Simulation summary

According to one-shot HSE06 on r2SCAN+rVV10 orbitals and geometries, a freestanding (001)-oriented ZrO2 thin film 6 cation layers thick, cut from the ferroelectric orthorhombic Pca2_1 phase (polar axis along c, 1×2 supercell (53 Å²) with 2 OH⁻ adsorbed on the positive surface and 2 H⁺ on the negative surface, 2 Nd substituting for Zr and 1 oxygen vacancy, dopants in the outermost cation layer of the positive polar surface) (remark: not checked against measurements; includes a lasting rearrangement of the host) has a solution energy (taking up hexagonal Nd2O3 and giving off monoclinic ZrO2) of -0.571 eV per Nd.